Simulation summary

With DFT (r2SCAN), we obtain for Cd₂Na₃Cl₇ (I4/mmm, no. 139) an enthalpy of formation of -1.59 eV atom⁻¹.
Calculations on Sn₂AgNi₂Pd (Cmmm, no. 65) with DFT (r2SCAN) yield an enthalpy of formation of -0.10 eV atom⁻¹.